Simulation summary

r2SCAN gives Ag$_8$In$_2$Sn (C2/m) a lattice constant a of 15.15 angstrom, a length of lattice vector b of 4.229 angstrom, a c-axis lattice parameter of 6.668 angstrom, a ρ$_{calc}$ of 9.776 g/cc, a ⟨d$_{NN}$⟩ of 2.920 angstrom and a conventional unit-cell parameter β of 105.7 °. r2SCAN predicts that Hf replacing Ta (Hf$_{Ta}$) in TaIrSi (Pnma) (25% Hf doping) has a lattice constant a of 6.420 angstrom, a length of lattice vector b of 3.817 angstrom, a c-axis lattice parameter of 7.297 angstrom, an average distance from the dopant site to its 15 nearest neighbors of 2.976 angstrom and a change in average atomic volume of 1.571 %. r2SCAN gives Cd$_3$Hg$_2$ZnTe$_6$ (P1) a lattice constant a of 4.581 angstrom, a length of lattice vector b of 9.181 angstrom and a c-axis lattice parameter of 10.26 angstrom. r2SCAN predicts that Zr substituting for Ca in CaYAuSn (F-43m) (12.5% Zr) has a lattice constant a of 7.384 angstrom, an average distance from the dopant site to its 8 nearest neighbors of 2.988 angstrom and a change in average atomic volume of -0.803 %.